| Crystal | Space group | System | Theory | Remark | Result |
|---|---|---|---|---|---|
| elementary step POF3* + * → PF2O* + F* on Mo(110) | - | - | r2SCAN+rVV10//rev-vdW-DF2 | not checked against measurements | reaction energy E_rxn, non-interacting separate adsorbates -1.54 eV |
| clean RuAl(110) | - | surface Ru atom (bonded to 6 Al and 4 Ru, and to Sn of the adsorbate; level with the adsorbate-free surface's top heavy atom) beside reacted SnCl4 (split into Cl2Sn (on Ru) and 2 × Cl (on Al and Ru)), adsorbate coverage of 1.00 per nm² | PBEsol ΔSCF on r2SCAN+rVV10 geometries | its lab check passed, but had no case like this; its calibration, in a metal, may not carry over; other products may be lower | Ru 3d5/2 core-electron binding energy (CEBE) from E_F on a scale anchored to one measured line 278.82 eV |
| α-cristobalite SiO2(101) with 4.9 single silanols per nm² | - | recoil ejection of Si(OH) from the surface, entire Si(OH) fragment knocked perpendicularly away from the surface, initially held by 3 Si–O bonds with its Si atom 1.59 Å lower than the highest atom, lateral cell area 1.63 nm², 0 K | DFT-r2SCAN | on a coarse k-mesh that may miss the band edges | theoretical E_g (slab, before recoil) 6.77 eV |
| Rh single atom + V_S(top) + V_S(bottom), nearest pair, in free-standing 1T-SnS2 monolayer | - | at the relaxed adatom position | r2SCAN+rVV10 | this method missed its lab check | atom-to-midplane distance of the sheet 0.80 Å |
| porous methylated silica glass (SiCOH) containing two CH3 groups per three Si (modeled by Si27C18O45H54) | - | reaction Si-CH3 + H2 → Si-H + CH4 of one molecule with one Si-CH3 bond, for one 1.84 Å Si–C bond selected for low transition-state energy, attacked Si coordinated by 3 O and 1 C, leaving C by 3 H and 1 Si, at 109°, 111° and 112° to the breaking bond | r2SCAN on r2SCAN+rVV10 geometries | barely checked against measurements; the glass is a bond-switching model; other bonds change too; probably about 0.2 eV too low, to judge by coupled cluster on molecules | reaction barrier measured from the free molecule and the empty glass 2.96 eV; ΔE‡ relative to the molecule's lowest minimum beside the bond 2.97 eV |
| cubic NiAl intermetallic | Pm-3m | (3 -1 1) surface plane, unreconstructed, vicinal to Al-ended (100), lowest-energy edge termination in PBEsol at midway chemical potentials, whose least coordinated atom is Al with 7 neighbours, with 1 fewer Al atom per period than the crystal and its terraces would have | r2SCAN+rVV10 on rescaled PBEsol geometries | not checked against measurements | surface formation energy (chemical potentials midway between the pure elements' limits) 2.44 J/m2 |
| Mo((CH3)3CN)2(N(CH3)2)(NH2) adsorbed on Mo/N-terminated β-Mo2N(001) | - | - | optB88-vdW//rev-vdW-DF2 | the same calculation in rev-vdW-DF2 missed its lab check | formation energy ΔE_f with respect to solid molybdenum and gaseous CH4, NH3 and H2 2.05 eV |
| amorphous InGaZnO4 (cooled at 3 K/ps) | - | O atom (bonded to 1 In, 2 Ga and 1 Zn; 2.80 Å from the defect) at an O vacancy (charge 0; the missing O was bonded to 3 In; nearest metals In at 1.7 Å, In at 2.1 Å, In at 2.4 Å, Ga at 2.9 Å and Ga at 3.5 Å) | DFT-r2SCAN | not checked against measurements; a learned potential made the glass; with the core hole its sign may differ | initial-state O 1s core-level shift (CLS) from the mean O binding energy in the defect-free film -0.13 eV; initial-state chemical shift of the O 1s XPS binding energy from the same atom's defect-free value 0.23 eV |
| elementary step Zn(C2H5)Cl* + * → Zn(C2H5)* + Cl* on Co(0001) | - | - | rev-vdW-DF2 | this method missed its lab check; no saddle, as the path falls straight to the products; a reactant or product has no intact minimum | E_a,app along the proposed path (gas-phase reactant as reference) -1.58 eV |
| tetragonal TiAl3 intermetallic | I4/mmm | Co diffusion via vacancies, Al-substitutional, in a pair with V_Al, rich limits at Δμ_i = 0 or zero vacancy formation energy, whichever is reached first, without other compounds | DFT-r2SCAN | this method missed its lab check; diffusion in real samples may be far faster | activation energy of diffusion with equilibrium vacancies, Ti-rich 2.98 eV; activation energy of diffusion with equilibrium vacancies, Al-rich 3.56 eV |
| F on O's site in amorphous In-Ga-Zn oxide (In:Ga:Zn = 1:3:2) | - | at an O site originally bonded to Ga at 1.86 Å, Ga at 1.89 Å, In at 2.19 Å | DFT-HSE06 | a learned potential made the glass; not checked against measurements; one site in one model; includes a lasting rearrangement of the glass | E_CBM - E(1+/1−) -0.24 eV |
| cubic Ag | Fm-3m | freestanding [111]-oriented nanowire, 1.31 nm in diameter,, temperature 300 K, axial current flow, 55 atoms in the 1D unit cell | PBEsol on rescaled r2SCAN geometries | not checked against measurements; the k-mesh may miscount a channel | ballistic conductance G with a rigid -0.2 eV shift of the Fermi level 9.50 G₀; ballistic conductance G with a rigid -0.1 eV shift of the Fermi level 8.57 G₀; ballistic conductance G with a rigid +0.1 eV shift of the Fermi level 10.6 G₀; ballistic conductance G with a rigid +0.2 eV shift of the Fermi level 9.33 G₀ |
| Si(100)-(2×1):H,NH2 (one of each per dimer, NH2 at the same end of every dimer in a row) | - | band of the symmetric N-H stretch of NH2 bonded to Si (4 modes per cell) at the reacting site before the step N-H* + MoO2Cl2 → N-MoO2Cl* + HCl, simulation cell of 1.2 nm² | r2SCAN+rVV10 | - | harmonic freq. (intensity-weighted avg.) 3477 1/cm; ν_anh (Morse estimate) 3318 1/cm; vibrational wavenumber in the harmonic approximation with hydrogen exchanged for deuterium 2513 1/cm |
| Co/Si-terminated CoSi(100): SiI2OC(CH3)(CHC(CH3)(O))* -> SiIOC(CH3)(CHC(CH3)(O))* + I* | - | - | harmonic transition-state theory on optB88-vdW//rev-vdW-DF2 | the same calculation in rev-vdW-DF2 missed its lab check on barriers; close to its periodic image, so may depend on the cell's size; only an estimate, as no saddle converged | 300 °C reverse rate constant per site at unit coverages, log10(k/s⁻¹) 9.6 |
| the aqueous equilibrium [MoO3(OH)]⁻ + C2H4O3 ⇌ [MoO2(C2H2O3)(OH)(H2O)]⁻ | - | ligand, in any protonation state: glycolate | PBE0-D3(BJ)/SMD//B3LYP-D4 with 12 explicit outer waters | not checked against measurements, and ωB97M-V/SMD's mean absolute error on binding constants is 1.8 log units | log10 equilibrium constant (25 °C) 2.6 |
| primitive tetragonal Rh4LuB4 | - | r2SCAN lattice parameters and atomic positions | DFT-PBEsol | - | ⟨v_F⟩ 3.76 ×10⁵ m/s |
| V_Si near the SiO2/Si(001) interface, model 3 | - | depth 2.0 Å in Si (interface 2), site coordinated by 4 Si | DFT-HSE06 | one site in one model; one charge is only metastable; the defect moves or rebonds away from this site; includes a wider rearrangement of the stack; not converged with the cell's size; this method missed its lab check; includes rebonding | ΔQ (0/-2) 7.7 amu^½ Å |
| aqueous cleavage of the Si-O bond of SiH(SiH3)2-OH (a cluster model of silicon) by HF with H3O⁺ | - | associative route in 1 M pre-associated etchant with 3 extra explicit solvent waters | ωB97M-V/SMD//B3LYP-D4 | this method missed its lab check; no saddle was found, so a constrained structure stands in for it | second-step (Si–O bond scission) transition-state electronic energy relative to the reactants at infinite separation -31.0 kJ mol⁻¹ |
| hydroxylated α-Al2O3(0001) surface with 15.3 bridging OH groups per nm² | - | band of the bend of OH bonded to two Al (the higher in wavenumber of 2 such; 4 modes per cell) at the reacting site before the step O-H* + Hf(OMe)4 → O-Hf(OMe)3* + MeOH, simulation cell of 1.4 nm² | r2SCAN+rVV10 | such values missed their lab check in r2SCAN+rVV10 | position of the band's lowest-lying mode in the harmonic approximation 888 1/cm; harmonic vibrational frequency of the band's highest mode 967 1/cm; harmonic vibrational frequency for an electric field normal to the surface 936 1/cm; band position (harmonic, electric vector parallel to the surface) 941 1/cm |
| amorphous indium gallium zinc oxide with an atomic ratio of In:Ga:Zn = 3:1:1 | - | Zn atom (bonded to 5 O at 1.91 to 2.37 Å), melt-quench model no. 3, without defects | HSE06 on r2SCAN geometries | such values missed their lab check; a learned potential made the glass | C_Q(⁶⁷Zn) 43.7 MHz |
| amorphous indium gallium zinc oxide with an atomic ratio of In:Ga:Zn = 1:3:6 | - | O atom (neighbours Zn at 2.03 Å (which has 4 O), Zn at 2.03 Å (4 O), In at 2.15 Å (5 O), In at 2.15 Å (4 O); 3.0 Å from the defect) at an O vacancy (charge +1; the missing O was bonded to 3 In and 1 Zn; nearest metals In at 2.3 Å, Zn at 2.5 Å, In at 2.5 Å, In at 2.6 Å and In at 3.0 Å) | HSE06 on r2SCAN geometries | not checked against measurements; a learned potential made the glass; it may ionize in a larger cell; this form is never the stable one in HSE06 | A_iso(¹⁷O) -155 MHz; smallest-magnitude principal value of the ¹⁷O hyperfine tensor -142 MHz; ¹⁷O hyperfine tensor eigenvalue of second-largest magnitude -143 MHz; largest-magnitude ¹⁷O A-tensor principal component -179 MHz |
| the gas-phase dissociative electron attachment e⁻ + GaMe2(NSi2H6) → GaMe(NSi2H6)⁻ + CH3 | - | - | ωB97M-V//ωB97X-D3(BJ) | not checked against measurements | thermodynamic energy threshold E_thr at 0 K 1.41 eV |
| a free-standing (100) film of 8 cation layers cut from tetragonal (P42/nmc) ZrO2 | - | indexed on a 3.6 × 3.6 × 5.2 Å cell, with 3 × (O replaced by NH) on each face per 37 Å² cell | r2SCAN+rVV10 | not checked against measurements; it may have no barrier to the lower form; sensitive to the arrangement of H; only metastable | relative change in interlayer spacing from the bulk value for cation layers 1 and 2 (layer 1 at the face with the higher vacuum level) -13.1 %; relative change in interlayer spacing from the bulk value for cation layers 2 and 3 (layer 1 at the face with the higher vacuum level) 3.6 %; relative change in interlayer spacing from the bulk value for cation layers 3 and 4 (layer 1 at the face with the higher vacuum level) 1.6 %; relative change in interlayer spacing from the bulk value for cation layers 4 and 5 (layer 1 at the face with the higher vacuum level) -1.6 %; relative change in interlayer spacing from the bulk value for cation layers 5 and 6 (layer 1 at the face with the higher vacuum level) 1.0 %; relative change in interlayer spacing from the bulk value for cation layers 6 and 7 (layer 1 at the face with the higher vacuum level) 5.4 % |
| amorphous In-Zn oxide (In:Zn = 1:1) | - | O atom (bonded to 2 In and 2 Zn; to 2 In and 1 Zn without the defect; 3.82 Å from the defect) at interstitial H (charge -1; as a hydroxyl; nearest metals In at 2.7 Å, In at 2.7 Å, In at 2.9 Å, In at 3.1 Å and Zn at 3.1 Å) | DFT-r2SCAN | such values missed their lab check; a learned potential made the glass; it may ionize in a larger cell; metals trap two of the electrons, and in HSE06 such forms are almost never as stable as charge +1; includes a lasting rearrangement of the glass; the sign means little, as η is near 1 | ¹⁷O quadrupole coupling constant (C_Q) 2.42 MHz; electric-field-gradient (EFG) asymmetry η 0.95 |